Simulation summary

Within PET-OMat-S (machine-learned potential), Rb3TaS4 in I-43m is found to have a volume per atom of 34.2 A^3/atom.

Within PET-OMat-S (machine-learned potential), tetragonal Au4Ni in I4/mmm is found to have a softest optical mode frequency at q = 0 (negative if unstable) of 52.69 cm-1.

Within r²SCAN, tetragonal Ge2NiPd2Ti in P-4m2 (lattice fixed to that of ZrPd2NiGe2) is found to have an electronic density of states near the Fermi level (within about 0.2 eV) of 1.038 states/eV per atom.

monoclinic GeNi4Si3Ti4 in Pm ([100] axis strained uniaxially by -1%) was studied in PET-OMat-S (machine-learned potential), where its volume per atom equals 13.3 A^3/atom.

Within r²SCAN, tetragonal AlCo3Nb2 in P4/mmm (+1.5% biaxial strain parallel to (110)) is found to have a perpendicular strain ε_⊥ along the (110) normal of -1.718 %.

Within GGA-PBEsol, tetragonal BLaPt3 in P4mm is found to have an electronic density of states near the Fermi level (within about 0.2 eV) of 0.132 states/eV per atom, a VRH shear modulus G of 67.50 GPa, a Hill-averaged Young's modulus of 180.7 GPa, a c11 of 262.4 GPa, a c12 of 157.8 GPa and a c13 of 141.6 GPa.

Within LDA, MoPt2 in Immm is found to have an electronic density of states near the Fermi level (within about 0.2 eV) of 0.613 states/eV per atom and an average band velocity magnitude at E_F of 5.344 10⁵ m/s.

rhombohedral CsF6I in R-3 was studied in DD-r2SCANH, where its computed energy band gap equals 7.87 eV.

Within r²SCAN, CaTaO2 in C2/m is found to have an electronic density of states near the Fermi level (within about 0.2 eV) of 0.235 states/eV per atom and an average band velocity magnitude at E_F of 6.683 10⁵ m/s.

Within RPA@r2SCAN, Au3In2 in P-3m1 is found to have an enthalpy of formation of -0.15 eV atom⁻¹.

Within HSE06+D3, trigonal Mo2O8Zr in P-3m1 ([1-100] axis strained uniaxially by +1%) is found to have a cell parameter a of 5.905 Å, a cell length c of 6.032 Å, a calculated density of 3.774 g cm⁻³, a mean nearest-neighbour distance of 1.772 Å, a shortest Zr–neighbor distance in the first coordination shell of 2.075 Å and a d_max from Zr to its first coordination shell of 2.079 Å. Experimentally, unstrained Mo2O8Zr (monoclinic, C2/c) has a density of 4.771 g/cm³ (powder, X-ray density, X-ray diffraction).

Within TM, TaGeW2Si2 in Amm2 is found to have a computed energy band gap of 0.00 eV.

Ag8Al3Ga3 in Pm (Pm order with 42% unlike pairs) was studied in r2SCAN+D4+SOC (remark: doubtful: it includes the strain energy of another functional's geometry), where its total energy with respect to the Pm configuration with 67% unlike-atom pairs equals -2.626 meV atom⁻¹.

Within PBEsol+DMFT, Ba2FeMoO6 in P4/mmm is found to have a largest long-lived d-shell local moment in the paramagnetic state of 4.668 μB and an instantaneous d-shell moment (maximum over sites) of 4.704 μB.

monoclinic Cl2CrO2 in P21 (1 GPa) was studied in rev-vdW-DF2, where its volume per atom equals 19.4 A^3/atom.

Within LDA, rhombohedral CGaW2 in R-3m is found to have an electronic density of states near the Fermi level (within about 0.2 eV) of 0.813 states/eV per atom and an average band velocity magnitude at E_F of 3.624 10⁵ m/s.

Within MACE-MPA-0 (machine-learned potential), orthorhombic B4Co2Mn in Immm is found to have a bulk modulus K of 261 GPa.

orthorhombic Ca2InLaS4 in Imma (Imma site ordering, fraction of unlike pairs = 46%) was studied in TM, where its computed energy band gap equals 0.00 eV.

Within GGA-PBEsol, hexagonal AuMg3Si2Y3 in P-62m is found to have a c33 of 121.5 GPa, a c44 of 75.13 GPa, a Poisson's ratio (Hill) of 0.221, a v_L (polycrystal) of 5.410 km s⁻¹, a polycrystalline shear wave velocity of 3.237 km s⁻¹ and a Debye temperature derived from elastic moduli of 385.9 K.

tetragonal Ba2Nb5O9 in P4/mmm ((100)-plane biaxial strain: +2.25%, cell clamped out of plane) was studied in HSE06, where its electronic density of states near the Fermi level (within about 0.4 eV) equals 0.114 states/eV per atom, its strain energy per atom equals 18.34 meV atom⁻¹ and its average in-plane stress (tensile positive) equals 9.183 GPa.

Within GGA-PBEsol, orthorhombic Co3Cr2Ir3 in Fmmm ([100] axis strained uniaxially by +1.5%) (remark: doubtful) is found to have a d_max from Cr to its first coordination shell of 2.581 Å and an average strain perpendicular to the loading direction of -0.370 %.

Within PET-OMAD-S (machine-learned potential), monoclinic Ag2HgS3SiTe in Cm (-1% biaxial strain parallel to (010)) is found to have a volume per atom of 23.2 A^3/atom.

monoclinic Mn2W5 in C2/m was studied in mBEEF, where its electronic density of states near the Fermi level (within about 0.2 eV) equals 0.734 states/eV per atom, its spin polarization near E_F equals 35.33 % and its largest single-site spin moment (m_max) equals 2.741 μB.

Within GGA-PBEsol, tetragonal Ga2Ir3Ti in P4/mmm (5 GPa) is found to have an electronic density of states near the Fermi level (within about 0.2 eV) of 0.404 states/eV per atom, a VRH shear modulus G of 101.7 GPa, a Hill-averaged Young's modulus of 271.2 GPa, a c13 of 223.6 GPa, a c33 of 355.8 GPa and a c44 of 110.1 GPa.